1. Ba2SeH2 (I4/mmm), +1% biaxial strain in the (100) plane, other dimensions held: TASK calculated smallest direct gap 3.475 eV
2. AuSnSb (P213): PET-OMat-S (machine-learned potential) formation energy -0.13 eV per atom
3. Zr2FePd (P4/mmm): hybrid DFT (HSE06) net magnetic moment 0.36 μB per atom
4. In5AlP6 (No. 25): optB88-vdW calculated band gap 0.95 eV
5. BaSrGa2Al2 (P4mm): hybrid DFT (HSE06) volume 26.7 Å³ per atom
6. Mg3Hg3S4Te2 (P3m1): DFT (LDA) formation energy -0.63 eV per atom
7. Cu2HfP2 (No. 164), 4 GPa: DFT-PBEsol density of states within about 0.2 eV of the Fermi level 0.128 states/eV per atom
8. Na2HOCl (No. 11): DFT (LDA) mean electron effective mass 0.40 electron masses
9. La2InFeO6 (No. 148), lattice parameters set to La2GaFeO6 values: DFT-PBEsol net magnetic moment 0.10 μB per atom
10. Cs2MgI4 (I4/mmm): PET-MAD-S 1.6 (machine-learned potential) elastic constant C44 6.26 GPa, Poisson's ratio (Hill average) 0.240, longitudinal speed of sound in a polycrystal 2.400 km/s, transverse speed of sound in a polycrystal 1.404 km/s, elastic Debye temperature 128.7 K
11. RbBaAgVSe4 (I-4): DFT-PBEsol lowest optical phonon at the zone centre (negative if imaginary) 25.33 cm⁻¹
12. spinel ZnGa2O4 (Fd-3m): BEEF-vdW volume 10.9 Å³ per atom